Relaxed structures from a DFT study of the etch step (*Ge)GeHF2 + HF(g) → *GeH + GeHF3(g) (HF breaking the last Ge-Ge back bond) on Ge(111), with one H on each top Ge atom

They can include metastable forms, forms that only their symmetry keeps from distorting, and reference structures, such as a clean host or a free molecule. Many lattices were held, and may come from another functional. Learned potentials proposed many of the starting structures, and made any amorphous part.

A slab (3 F, 55 Ge and 19 H atoms), relaxed in r2SCAN+rVV10 with the first 27 atoms held:
77
Lattice="11.9997 0 0 -5.9999 10.3921 0 0 0 27.5" pbc="T T F"
H 0 0 6
H 4 0 6
H 8 0 6
H -2 3.464 6
H 2 3.464 6
H 6 3.464 6
H -4 6.928 6
H 0 6.928 6
H 4 6.928 6
Ge 0 0 7.541
Ge 4 0 7.541
Ge 8 0 7.541
Ge -2 3.464 7.541
Ge 2 3.464 7.541
Ge 6 3.464 7.541
Ge -4 6.928 7.541
Ge 0 6.928 7.541
Ge 4 6.928 7.541
Ge 0 2.309 8.358
Ge 4 2.309 8.358
Ge 8 2.309 8.358
Ge -2 5.773 8.358
Ge 2 5.773 8.358
Ge 6 5.773 8.358
Ge -4 9.237 8.358
Ge 0 9.237 8.358
Ge 4 9.237 8.358
Ge -0.001 2.316 10.796
Ge 4 2.309 10.792
Ge 7.998 2.308 10.791
Ge -1.992 5.768 10.797
Ge 1.998 5.767 10.801
Ge 5.998 5.771 10.801
Ge -3.999 9.238 10.791
Ge 0 9.239 10.789
Ge 4 9.238 10.797
Ge 2 1.155 11.601
Ge 6.001 1.153 11.609
Ge 10 1.156 11.608
Ge 0.004 4.618 11.644
Ge 4 4.614 11.625
Ge 8.004 4.616 11.608
Ge -1.998 8.081 11.597
Ge 1.998 8.081 11.605
Ge 6.003 8.083 11.617
Ge 2.008 1.169 14.036
Ge 6 1.159 14.05
Ge 10 1.156 14.048
Ge 8 4.596 14.05
Ge -1.972 8.091 14.034
Ge 1.991 8.086 14.047
Ge 0.007 4.616 14.096
Ge 4.001 4.611 14.072
Ge 6.023 8.115 14.071
Ge 0.012 0.034 14.847
Ge 3.999 0.003 14.829
Ge 8.002 0.002 14.838
Ge -3.97 6.917 14.793
Ge 4.015 6.947 14.803
Ge 2.007 3.457 14.874
Ge 6.002 3.459 14.861
Ge 10.001 3.458 14.857
Ge 0.003 6.929 14.863
H 0.012 0.061 16.391
H 2.023 3.38 16.413
H 6.025 3.435 16.404
H 9.983 3.443 16.406
H -3.911 6.88 16.364
H -0.042 6.984 16.404
H -2.002 10.38 16.378
H 2.007 10.383 16.388
Ge 3.753 6.718 17.199
H 6.855 7.515 17.209
F 2.221 5.847 17.258
F 6.137 8.018 17.543
F 4.849 5.478 17.757
H 3.616 7.764 18.3

A slab (3 F, 55 Ge and 19 H atoms), relaxed in r2SCAN+rVV10 with the first 27 atoms held:
77
Lattice="11.9997 0 0 -5.9999 10.3921 0 0 0 27.5" pbc="T T F"
H 0 0 6
H 4 0 6
H 8 0 6
H -2 3.464 6
H 2 3.464 6
H 6 3.464 6
H -4 6.928 6
H 0 6.928 6
H 4 6.928 6
Ge 0 0 7.541
Ge 4 0 7.541
Ge 8 0 7.541
Ge -2 3.464 7.541
Ge 2 3.464 7.541
Ge 6 3.464 7.541
Ge -4 6.928 7.541
Ge 0 6.928 7.541
Ge 4 6.928 7.541
Ge 0 2.309 8.358
Ge 4 2.309 8.358
Ge 8 2.309 8.358
Ge -2 5.773 8.358
Ge 2 5.773 8.358
Ge 6 5.773 8.358
Ge -4 9.237 8.358
Ge 0 9.237 8.358
Ge 4 9.237 8.358
Ge -0.002 2.316 10.796
Ge 3.999 2.313 10.798
Ge 8 2.309 10.792
Ge -1.996 5.771 10.795
Ge 2 5.768 10.803
Ge 5.997 5.767 10.798
Ge -3.999 9.241 10.789
Ge 0 9.237 10.793
Ge 3.996 9.238 10.794
Ge 1.998 1.156 11.607
Ge 6.001 1.154 11.607
Ge 10.001 1.155 11.61
Ge 0.001 4.62 11.637
Ge 4 4.618 11.642
Ge 8.003 4.618 11.61
Ge -2.001 8.083 11.602
Ge 1.999 8.079 11.615
Ge 6.001 8.081 11.597
Ge 2.001 1.159 14.047
Ge 6 1.153 14.047
Ge -2.001 8.087 14.04
Ge 6.007 8.087 14.036
Ge 9.999 1.158 14.053
Ge 0.002 4.623 14.086
Ge 4.006 4.609 14.097
Ge 8.003 4.614 14.051
Ge 1.991 8.082 14.062
Ge 0.002 0 14.828
Ge 4 0 14.83
Ge 8.002 0 14.837
Ge -3.998 6.927 14.828
Ge 4.009 6.939 14.817
Ge -2 3.463 14.855
Ge 1.999 3.455 14.865
Ge 6.018 3.452 14.856
Ge -0.012 6.937 14.855
H 8.002 0.003 16.388
H 1.993 3.397 16.411
H 6.061 3.417 16.4
H 9.988 3.452 16.405
H -3.994 6.937 16.379
H -0.056 6.977 16.399
H 4.056 7.01 16.364
H -1.998 10.385 16.381
H 6.004 10.377 16.38
F 1.891 5.857 17.642
F 4.372 4.718 17.915
Ge 3.265 5.787 18.663
H 3.84 7.136 19.007
F 2.727 4.953 20.057

A slab (3 F, 55 Ge and 19 H atoms), relaxed in r2SCAN+rVV10 with the first 27 atoms held:
77
Lattice="11.9997 0 0 -5.9999 10.3921 0 0 0 27.5" pbc="T T F"
H 0 0 6
H 4 0 6
H 8 0 6
H -2 3.464 6
H 2 3.464 6
H 6 3.464 6
H -4 6.928 6
H 0 6.928 6
H 4 6.928 6
Ge 0 0 7.541
Ge 4 0 7.541
Ge 8 0 7.541
Ge -2 3.464 7.541
Ge 2 3.464 7.541
Ge 6 3.464 7.541
Ge -4 6.928 7.541
Ge 0 6.928 7.541
Ge 4 6.928 7.541
Ge 0 2.309 8.358
Ge 4 2.309 8.358
Ge 8 2.309 8.358
Ge -2 5.773 8.358
Ge 2 5.773 8.358
Ge 6 5.773 8.358
Ge -4 9.237 8.358
Ge 0 9.237 8.358
Ge 4 9.237 8.358
Ge 0.002 2.315 10.796
Ge 3.999 2.313 10.795
Ge 7.998 2.308 10.792
Ge -1.999 5.773 10.795
Ge 1.998 5.775 10.796
Ge 6.003 5.776 10.798
Ge -3.995 9.242 10.795
Ge -0.003 9.244 10.791
Ge 4.009 9.239 10.796
Ge 2.002 1.158 11.614
Ge 5.999 1.157 11.617
Ge 10.001 1.157 11.608
Ge 0.002 4.622 11.623
Ge 4.001 4.621 11.615
Ge 8.002 4.616 11.607
Ge -1.995 8.082 11.614
Ge 2.001 8.088 11.593
Ge 6.011 8.084 11.623
Ge 10.004 1.157 14.047
Ge 8.002 4.615 14.046
Ge 1.981 8.098 14.032
Ge 2.004 1.158 14.053
Ge 5.992 1.157 14.061
Ge 0.003 4.615 14.068
Ge 3.998 4.593 14.063
Ge -1.991 8.084 14.057
Ge 6.044 8.105 14.073
Ge 8.004 0.008 14.834
Ge 9.998 3.462 14.846
Ge 4.01 6.939 14.753
Ge 0.003 0.022 14.857
Ge 1.996 3.455 14.865
Ge 6.011 3.464 14.856
Ge -3.973 6.91 14.854
Ge 0.005 6.924 14.853
Ge -2.002 10.389 14.853
H -0.009 0.039 16.401
H 2.002 3.426 16.408
H 6.013 3.465 16.404
H 9.993 3.456 16.395
H -3.936 6.876 16.396
H 0.028 6.944 16.4
H -1.997 10.387 16.401
H 2.012 10.377 16.385
Ge 3.896 6.93 17.171
F 2.797 5.669 17.66
F 5.434 6.286 17.806
H 6.423 7.593 18.025
F 6.739 8.478 17.972
H 3.603 8.113 18.1

A slab (3 F, 55 Ge and 19 H atoms), relaxed in r2SCAN+rVV10 with the first 27 atoms held:
77
Lattice="11.9997 0 0 -5.9999 10.3921 0 0 0 27.5" pbc="T T F"
H 0 0 6
H 4 0 6
H 8 0 6
H -2 3.464 6
H 2 3.464 6
H 6 3.464 6
H -4 6.928 6
H 0 6.928 6
H 4 6.928 6
Ge 0 0 7.541
Ge 4 0 7.541
Ge 8 0 7.541
Ge -2 3.464 7.541
Ge 2 3.464 7.541
Ge 6 3.464 7.541
Ge -4 6.928 7.541
Ge 0 6.928 7.541
Ge 4 6.928 7.541
Ge 0 2.309 8.358
Ge 4 2.309 8.358
Ge 8 2.309 8.358
Ge -2 5.773 8.358
Ge 2 5.773 8.358
Ge 6 5.773 8.358
Ge -4 9.237 8.358
Ge 0 9.237 8.358
Ge 4 9.237 8.358
Ge 0.004 2.314 10.796
Ge 4.004 2.304 10.791
Ge 8.002 2.308 10.792
Ge -1.995 5.775 10.795
Ge 1.999 5.776 10.796
Ge 6.008 5.778 10.796
Ge -3.998 9.242 10.795
Ge 0.001 9.239 10.795
Ge 4.005 9.239 10.799
Ge 2.003 1.158 11.616
Ge 6.006 1.154 11.616
Ge 10.004 1.157 11.609
Ge 0.004 4.62 11.624
Ge 4.006 4.616 11.592
Ge 8.007 4.616 11.609
Ge -1.999 8.084 11.611
Ge 2.003 8.085 11.617
Ge 6.007 8.086 11.625
Ge 10.006 1.155 14.05
Ge 4.01 4.588 14.031
Ge 8.014 4.618 14.049
Ge -1.994 8.084 14.049
Ge 6.008 1.146 14.059
Ge 2.008 1.159 14.058
Ge 0.005 4.624 14.07
Ge 1.98 8.09 14.066
Ge 6.041 8.098 14.078
Ge -1.992 3.459 14.847
Ge 6.02 3.459 14.836
Ge 4.016 6.92 14.762
Ge -1.996 10.389 14.845
Ge 0.004 0.019 14.856
Ge 8.014 0.004 14.859
Ge 2.005 3.466 14.852
Ge -3.974 6.915 14.858
Ge -0.01 6.927 14.865
H 8.01 0.006 16.405
H -0.007 0.055 16.399
H 2.037 3.466 16.399
H 6.006 3.473 16.387
H 10.002 3.453 16.396
H -3.956 6.891 16.401
H -0.039 6.944 16.407
H -1.993 10.385 16.394
Ge 3.895 6.763 17.177
F 2.248 6.345 17.572
F 3.982 8.4 17.88
F 6.519 8.384 17.919
H 5.614 8.612 18.041
H 4.756 5.921 18.121

A slab (3 F, 55 Ge and 19 H atoms), relaxed in r2SCAN+rVV10 with the first 27 atoms held:
77
Lattice="11.9997 0 0 -5.9999 10.3921 0 0 0 27.5" pbc="T T F"
H 0 0 6
H 4 0 6
H 8 0 6
H -2 3.464 6
H 2 3.464 6
H 6 3.464 6
H -4 6.928 6
H 0 6.928 6
H 4 6.928 6
Ge 0 0 7.541
Ge 4 0 7.541
Ge 8 0 7.541
Ge -2 3.464 7.541
Ge 2 3.464 7.541
Ge 6 3.464 7.541
Ge -4 6.928 7.541
Ge 0 6.928 7.541
Ge 4 6.928 7.541
Ge 0 2.309 8.358
Ge 4 2.309 8.358
Ge 8 2.309 8.358
Ge -2 5.773 8.358
Ge 2 5.773 8.358
Ge 6 5.773 8.358
Ge -4 9.237 8.358
Ge 0 9.237 8.358
Ge 4 9.237 8.358
Ge 0.002 2.311 10.796
Ge 3.999 2.307 10.794
Ge 7.998 2.308 10.793
Ge -1.997 5.771 10.796
Ge 1.997 5.769 10.796
Ge 6.002 5.773 10.797
Ge -3.995 9.237 10.794
Ge -0.004 9.242 10.792
Ge 4.006 9.238 10.795
Ge 2.001 1.152 11.614
Ge 6 1.155 11.619
Ge 10 1.156 11.608
Ge 0.001 4.617 11.628
Ge 4.002 4.617 11.611
Ge 8.003 4.615 11.61
Ge -1.996 8.08 11.616
Ge 1.999 8.084 11.592
Ge 6.008 8.082 11.618
Ge 10.005 1.158 14.047
Ge 1.976 8.098 14.031
Ge 2.003 1.156 14.054
Ge 5.992 1.157 14.063
Ge 0.004 4.613 14.074
Ge 3.999 4.593 14.058
Ge 8.002 4.614 14.05
Ge -1.996 8.083 14.059
Ge 6.04 8.103 14.068
Ge 8.004 0.009 14.835
Ge 4.004 6.938 14.75
Ge 0.002 0.017 14.857
Ge 1.999 3.455 14.864
Ge 6.009 3.465 14.859
Ge 9.999 3.461 14.85
Ge -3.98 6.911 14.855
Ge 0.002 6.924 14.855
Ge -2.003 10.389 14.855
H -0.01 0.028 16.401
H 2.009 3.425 16.406
H 6.005 3.465 16.405
H 9.995 3.452 16.399
H -3.946 6.885 16.398
H 0.029 6.945 16.403
H -2 10.386 16.402
H 2.014 10.374 16.385
Ge 3.91 6.907 17.169
F 2.856 5.608 17.657
F 5.474 6.306 17.781
H 6.446 7.62 18.04
F 6.771 8.502 18.022
H 3.589 8.07 18.113
